Simulation summary

formula & system & theory & result \\
\hline
gas-phase ligand exchange Cu(iPr-amd) + Al(CH3)3 → Cu(CH3) + Al(iPr-amd)(CH3)2 & iPr-amd: N,N'-diisopropylacetamidinate & ωB97X-D3(BJ) & Cu-N distance (reacting bond in the first reactant) 2.02 Å; Cu-N Mayer bond order (reacting bond in the first reactant) 0.97; Hirshfeld charge on the Cu in the first reactant 0.36 e; Al-C distance (reacting bond in the second reactant) 1.96 Å; Al-C Mayer bond order (reacting bond in the second reactant) 1.05; Hirshfeld charge on the Al in the second reactant 0.59 e \\
gaseous Cu(triaz) & triaz: 1,3-diisopropyltriazenido & PBE0-D3(BJ) & Cu-N distance (centre to ligand) 2.017 Å; intrinsic atomic orbital charge on the central Cu 0.51 e; Bader charge on the central Cu 0.54 e \\